HSE06 predicts that an O vacancy with added F near the interface of monoclinic HfO2(001) on amorphous SiO2 (6.2 Å into the amorphous SiO2 from interface 1) (remark: one site in one model; shallow levels aren't counted) has a stable charge with the Fermi level at the VBM of monoclinic HfO2 of 1 e and a stable charge with the Fermi level at the CBM of monoclinic HfO2 of -1 e.